Task: estimate the vdW-DF-cx result for trigonal MgPbGe₂Cl₁₄ [P3̄1c, #163].
Answer: enthalpy of formation -1.14 eV per atom

Q: What does r²SCAN give for the (001) surface plane of gamma2′-CdAu?
A: The E_surf is 0.74 J m⁻².

Task: estimate the HSE result for monoclinic NaGe₂N₃ [Cc, #9].
Answer: calculated direct gap Eg^dir 2.96 eV

Task: estimate the r²SCAN+rVV10 result for the (001) surface plane of orthorhombic InBeF₃ [Pbca, #61].
Answer: E_surf 0.27 J m⁻²

Task: estimate the r²SCAN+rVV10 result for In₂Te₅(I).
Answer: enthalpy of formation -0.31 eV per atom
As measured, In2Te5 (phase not stated) has a formation enthalpy of -175.3 kJ/mol (298.15 K).

Task: estimate the r²SCAN result for hexagonal Ir₃Ni₂Y [P6/mmm, #191].
Answer: calculated E_gap 0.00 eV

Task: estimate the r²SCAN, harmonic result for hexagonal Be₅₅Au [P6̄, #174] (element: Au).
Answer: single-axis r.m.s. atomic displacement √⟨u²⟩ of Au at T = 298 K (r2SCAN meta-GGA) 0.056 angstrom

Q: What does PBE perturbation theory with r²SCAN-D4 force constants give for Mg ZIF with F at position 2 and F at 4 and 5?
A: The static dielectric constant εs is 1.86.

Task: estimate the r²SCAN+rVV10 result for BaCaSe2 [R-3m].
Answer: ρ 4.54 g/cm3, energy above the lowest-energy combination of other phases 40 meV per atom and cohesive energy Ec 4.79 eV per atom

Task: estimate the r²SCAN result for triclinic PbBiO₅P [P1̄, #2].
Answer: volume per atom 15.3 Å³ per atom

Q: What does r²SCAN+rVV10 give for the (112) surface plane of orthorhombic Ga₃Ba₃SiH [Imm2, #44]?
A: The E_surf is 0.63 J m⁻².

Task: estimate the r²SCAN result for the (001) surface plane of tetragonal Pa₁₇Ce₃ [P4/mmm, #123].
Answer: E_surf 1.02 J m⁻²

Q: What does rev-vdW-DF2 give for the (001) surface plane of orthorhombic PbCa₂ [Pnma, #62]?
A: The E_surf is 0.73 J m⁻².

Q: What does r²SCAN give for alpha-Pt₃Nb?
A: The enthalpy of formation is -0.72 eV per atom.

Task: estimate the r²SCAN result for orthorhombic AlY₃O₆ [Cmc2₁, #36].
Answer: volume per atom 13.0 Å³ per atom

Task: estimate the r²SCAN+rVV10 result for Rb2PtI6 [Fm-3m].
Answer: enthalpy of formation -0.91 eV per atom

Q: What does HSE (33% exact exchange) with PBEsol spin-orbit shift give for GaAs, doped with 10^20.6 cm⁻³ Be, grown at 900 °C with anion share 0.65?
A: The acceptor ionization energy EA is 0.0205 eV.

Q: What does our DFT code (PBEsol) give for HfO2: monoclinic HfO2 with 2 N and 1 O added, structure 1a75b0?
A: The energy change from the start is -3.55 eV.

Q: What does r²SCAN give for H|Ge6|CN at +1.5% strain with 8×10¹² electrons per cm²?
A: The band gap change due to the Stark effect is -104 meV.

Task: estimate the r²SCAN result for As in Si(001) under +1.2% strain exposed to Sb at Δμ_Sb = −0.48 eV.
Answer: surface free energy 0.787 J m⁻², surface-clearing potential -1.10 eV, distance from a phase boundary 0.61 eV and segregation energy E_seg -1.11 eV

Task: estimate the r²SCAN result for the (10-14) surface of O3-NaCoO2 [R-3m] (no spin).
Answer: E_surf 1.13 J m⁻²

Q: What does r²SCAN+rVV10 give for the (110) surface plane of ferroelectric NaNO₂?
A: The E_surf is 0.25 J m⁻².

Q: What does r²SCAN give for cubic TlAuY [F4̄3m, #216]?
A: The volume per atom is 26.1 Å³ per atom.

Q: What does RPBE give for the (101̄2) surface plane of hexagonal CuTmGe [P6₃mc, #186]?
A: The H adsorption energy (RPBE) is -0.90 eV, the C adsorption energy (RPBE) is 2.24 eV and the ΔE_H* − ΔE_C* (RPBE) is -3.14 eV.

Q: What does r²SCAN+rVV10 give for Te on I's site in Sr2NI [R-3m]?
A: The full width at half maximum of the defect emission at 300 K is 0.33 eV and the Huang-Rhys factor of the defect is 10.2.

Task: estimate the r²SCAN result for orthorhombic Zr₅Y₃C₇ [Pmmm, #47].
Answer: volume per atom 15.1 Å³ per atom

Task: estimate the HSE result for CaMgO2 [R-3m].
Answer: calculated E_gap 6.05 eV

Task: estimate the HSE result for triclinic LiAsClF₅ [P1, #1].
Answer: calculated E_gap 5.40 eV

Task: estimate the GGA-PBE result for the (331) surface of ScAg2Al [Fm-3m].
Answer: E_surf 1.23 J m⁻²

Q: What does r²SCAN+D4 give for cubic Zn₄Te₃Se [P4̄3m, #215]?
A: The enthalpy of formation is -0.61 eV per atom.

Q: What does Quantum ESPRESSO (PBE, charged gate) give for the H–Si₄–CH₃ slab at −2.5% strain and an electron doping level of 1.2×10¹³ cm⁻²?
A: The band gap change due to the Stark effect is -45 meV, the voltage on the gate is 1.89 V and the CET is 1.71 nm.

Q: What does RPBE give for the (011̄2) surface plane of trigonal Tl₂Pd [P3̄m1, #164]?
A: The H adsorption energy (RPBE) is 0.15 eV, the CO adsorption energy (RPBE) is -0.68 eV and the H adsorption energy minus CO adsorption energy (RPBE) is 0.82 eV.